First-principles data

* rhombohedral AlInN₂ [R3̄m]: DD-PBE0 calculated band-gap energy 2.92 eV; vs measured: Al0.5In0.5N (alloy, wurtzite, P63mc): optical gap 2.56 eV (film, sputtered on sapphire, degenerate n-type 10^20-10^21 cm-3, Burstein-Moss shifted)